DFT results

CuInTi2 (No. 123), lattice parameters set to Ti2PdIn values by GGA-PBEsol => density of states within about 0.2 eV of the Fermi energy 1.256 states/eV per atom, average v_F 2.887 10⁵ m/s, near-E_F spin polarization -4.03 %
InGa6As5Sb2 (Imm2), -2% biaxial strain in the (001) plane by r²SCAN => longest As bond length in the first coordination shell 2.605 Å, lattice strain Δd/d_0 of the (001) planes 1.760 %
Mn3Fe5 (R32) by r²SCAN+rVV10 => magnetic moment per atom 3.04 μB per atom
MoPt2-type Pt2V (No. 71), under biaxial strain of -2.25% in the (010) plane, other dimensions fixed by PET-OMAD-S (machine-learned potential) => lowest zone-center optical phonon frequency (negative if imaginary) 119.2 1/cm
Al3CuNiPt (No. 99) by vdW-DF2 (remark: without LO-TO splitting) => highest-frequency Γ mode without LO–TO splitting 328 1/cm
CdSb2 (No. 98) by r²SCAN (remark: without LO-TO splitting) => highest-frequency Γ mode without LO–TO splitting 179 1/cm
rock-salt SrO (Fm-3m), +2.4% biaxial strain in the (110) plane, other dimensions held by PBEsol+D3 => computed energy gap 3.14 eV [measured: unstrained SrO (Fm-3m): band gap = 5.8 eV]
ordered SnS0.2Se0.4Te0.4 (No. 160) by r²SCAN => cell volume per atom 29.1 Å³/atom